Simulation summary

Sr2CaHg3 in No. 164 | PBEsol | N(E) within ~0.4 eV of E_F: 0.638 states/eV per atom | ħω_p (directional average): 4.863 eV | Drude plasma frequency for light polarized in the basal plane: 4.844 eV | ħω_p,c: 4.901 eV | orientationally averaged ρλ figure of merit: 14.26 10⁻¹⁶ Ω m² | resistivity–mean free path product in the basal plane: 14.40 10⁻¹⁶ Ω m²
(11-20) ilmenite cadmium metastannate surface, 8.2 Å film | PBEsol | VBM depth below vacuum: 6.89 eV